Calculations on Ir₂SbZn₂ (#54) with r²SCAN yield a volume of 16.4 A^3/atom.

With r2SCAN0, we obtain for NdO₄Ta (#15) (remark: 4f moments left out) a net spin moment of 0.00 Bohr magnetons per atom.

With derived from HSE06, and from the study of self-trapping (r2SCAN+rVV10, with the carrier's self-interaction removed), with any spin-orbit correction, we obtain for Rb3ScBr6 (P21/c) a computed E_g (incl. any SOC shift) − STH level depth of 2.35 eV.

With DD-r2SCANH with spin-orbit coupling, we obtain for N₂SiZn (#92) a difference between the lowest direct and fundamental band gaps (E_dir − E_g) in DD-r2SCANH of 0.00 eV.

Calculations on CaOs₆Ru₄₅W₄ (#187) with r²SCAN yield a K_0 of 326 GPa.

With r²SCAN, we obtain for C₃Nb₄Sn₂ (#164) a volume of 15.8 A^3/atom.

With r²SCAN, we obtain for GaAl3O6 (R-3) an E_f of -2.99 eV/atom.

With r²SCAN, we obtain for HRa₃ (#182) a volume of 50.3 A^3/atom.

With SCAN, we obtain for Al₁₄BeC₁₂Si (#8) a net spin moment of 0.00 Bohr magnetons per atom.

Calculations on Au₃Cs₂Cu₃S₄ (#164) with r2SCAN+rVV10 yield a Young's modulus E of 23 GPa.

Calculations on CsHSe (#52) with HSE06 yield a volume of 29.6 A^3/atom.

With r²SCAN, we obtain for the (012) surface of Ti4InAlN2 (Pmmn) a surface energy of 1.85 J/m^2.

With HSE06, as a correction to r2SCAN+rVV10, we obtain for a (001) slab of BiNO₄ (#11) (remark: about 1.0 eV more on a face of like energy) a HSE06 ionisation potential (IP) of 7.45 eV and an EA (HSE06, most stable surface) of 3.53 eV.

With r²SCAN, we obtain for a (121) slab of ORuZr₆ (#2) a surface energy of 1.85 J/m^2.

Calculations on La2ThScNi4 (Pm) with r²SCAN yield an E_f of -0.35 eV/atom.

With r²SCAN, we obtain for InLa₃O₆ (#146) an E_f of -3.15 eV/atom.